A neutral Al vacancy (site 3 of 3) in In4Al3P5Sb2 (space group Cm) (42-atom cell) was studied in DFT (LDA) (remark: doubtful), where its total spin magnetic moment of the cell equals 0.380 μB and its maximum atom-resolved spin moment equals 0.074 μB. Au incorporated on the Pd sublattice (Au(Pd)) (next to 8 Pd and 4 Sn) in Pd2AgSn (space group P4/mmm) (1 out of 16) was studied in DFT-PBEsol, where its electronic density of states near the Fermi level (within about 0.4 eV) equals 0.492 states/eV per atom. Cl incorporated on the Se sublattice (Cl(Se)) in a sheet of PtSSe (1 out of 12) was studied in DFT-HSE06 (remark: doubtful: a missing or small moment may come from starting with too little spin, or none), where its workfunction equals 4.96 eV. Within DFT-PBEsol, NiIn4 (space group R-3m) is found to have an electronic density of states near the Fermi level (within about 0.4 eV) of 0.469 states/eV per atom.